DFT results

* Mn2Ca2LiP3 [Cmcm]: r2SCAN meta-GGA spin-spiral energy gain over the lowest collinear state 15.5 meV per magnetic atom, twist rate of the spin spiral 244 ° per nm, modulation period of the spiral spin structure 15 Å, canting angle from collinear alignment of the spin spiral's closest spins that rotate relative to each other 48 degrees
* MoFe2O6 [P21/c]: r²SCAN+U spin-spiral energy gain over the lowest collinear state 1.0 meV per magnetic atom